DFT results

Crystal & Space group & Theory & Mean atomic volume [Å3/atom] \\
\hline
YCu3S3 & R-3 & SevenNet-0 (machine-learned potential) & 18 \\
ordered Hg0.75Zn0.25 & No. 225 & PBE+D4 & 23 \\